PBE gives orthorhombic SnZnPAs in Pmm2, No. 25 (+0.5% [010] uniaxial strain) a longest As bond length in the first coordination shell of 2.641 Å and an average lateral strain of -0.123 %.

PBE+D3(BJ) predicts that monoclinic VAlAs₂I₂ in Cm, No. 8 (-3% [010] uniaxial strain) has a longest As bond length in the first coordination shell of 2.586 Å and an average lateral strain of 0.183 %.

r²SCAN predicts that monoclinic W₂NbTaAs₈ in Cm, No. 8 ((100)-plane biaxial strain: -2%) has a longest As bond length in the first coordination shell of 2.968 Å and a lattice strain Δd/d0 of the (100) planes of 1.348 %.

PBE predicts that orthorhombic AlPdTiAs in Pmn2₁, No. 31 has a longest As bond length in the first coordination shell of 2.831 Å.

PBEsol predicts that GaAl5As6 in Pmm2 (-1% uniaxial strain along [010]) has a longest As bond length in the first coordination shell of 2.458 Å and an average lateral strain of 0.253 %.

PBEsol gives Al3As2Sb in Imm2 (-1% biaxial strain in the (001) plane) a longest As bond length in the first coordination shell of 2.477 Å and a lattice strain Δd/d0 of the (001) planes of 1.007 %.

r²SCAN gives monoclinic Ga₄AsSb₃ in Cm, No. 8 (at p = 1.5 GPa) a longest As bond length in the first coordination shell of 2.514 Å and a volumetric strain of -2.446 %.

PBEsol predicts that orthorhombic In₂TaScAs₂ in F222, No. 22 ((001)-plane biaxial strain: +2.25%) has a longest As bond length in the first coordination shell of 3.139 Å and a lattice strain Δd/d0 of the (001) planes of -1.076 %.

PBEsol gives orthorhombic B₄NP₂As in Amm2, No. 38 (at p = 4 GPa) a longest As bond length in the first coordination shell of 2.018 Å and a volumetric strain of -2.141 %.

PBEsol gives monoclinic Ga₄PAsSb₂ in Cm, No. 8 ((001)-plane biaxial strain: +1.6%) a longest As bond length in the first coordination shell of 2.495 Å and a lattice strain Δd/d0 of the (001) planes of -1.175 %.

PBE predicts that Ga4PAs2Sb in Pm (-1.2% biaxial strain in the (001) plane) has a longest As bond length in the first coordination shell of 2.519 Å and a lattice strain Δd/d0 of the (001) planes of 0.556 %.

PBE predicts that orthorhombic AlInAsSb in Pmm2, No. 25 ((001)-plane biaxial strain: +2.4%) has a longest As bond length in the first coordination shell of 2.709 Å and a lattice strain Δd/d0 of the (001) planes of -2.466 %.